CuLi$_{3}$S$_{4}$ (space group I$\bar{4}$2m); r2SCANh; calculated minimum direct band gap: 2.81 eV; mass density: 2.21 g/cm³; E$_{hull}$ (compound itself excluded from the hull): 197 meV per atom
B$_{2}$Lu$_{4}$O$_{9}$ (space group P2$_{1}$/c); HSE06; calculated minimum direct band gap: 6.61 eV; mass density: 8.43 g/cm³; E$_{hull}$ (compound itself excluded from the hull): 30 meV per atom
K$_{2}$PdTe$_{2}$ (space group Immm); HSE06; calculated minimum direct band gap: 1.93 eV
Ga$_{2}$S$_{4}$Sr (space group Cccm); HSE06; calculated minimum direct band gap: 3.94 eV